With r2SCAN, we obtain for Na₂CaOsN₄ (I-42m, #121) a calculated density of 4.20 g/cc and a cohesive energy of the solid of 4.31 eV/atom.
Calculations on Co₂TeO₆ (P4₂/mnm, #136) with r2SCAN yield a calculated density of 6.60 g/cc and a cohesive energy of the solid of 4.39 eV/atom.